Compound  Symmetry  Theory  Remark  Formation enthalpy [eV per atom]  expt.
orthorhombic Ca2BiTaO6 (calcium bismuth tantalum oxide)  Amm2  WC  doubtful: it includes the strain energy of another functional's geometry  -2.47  -
trigonal WTeO6  P3  r2SCAN  -  -1.65  -
orthorhombic MnPt intermetallic  Amm2  PET-OMat-S (machine-learned potential)  not the ground state  -0.24  -
monoclinic Ca2SiS4  P21/m  PBEsol  -  -1.55  -
monoclinic Ag7Pt intermetallic  C2/m  SevenNet-0 (machine-learned potential)  -  0.01  -
Mg2TiO4  I4/mmm  HSE06  -  -2.65  Mg2TiO4 (Fd-3m): formation enthalpy = -2163.3 kJ/mol (298 K)
trigonal CuAlF6 (copper aluminum fluoride)  P3  r2SCAN  -  -2.70  -
triclinic Cd2SnPbP3As  P1  PBEsol  -  0.01  -